First-principles data

At the harmonic transition-state theory on optB88-vdW//rev-vdW-DF2 level, the step CH3CH2I* → C2H5* + I* on DMBD-precovered Ru(0001) (1.3 DMBD/nm²) (1.59 nm² cell, dmbd: 2,3-dimethylbutadiene) (remark: the same calculation in rev-vdW-DF2 missed its lab check on clean surfaces' barriers; any barrier to entering the layer is left out; further bonds break past the saddle) shows a decadic logarithm of the reactive sticking coefficient at 300 °C in the absence of blocking by the layer of 0.0.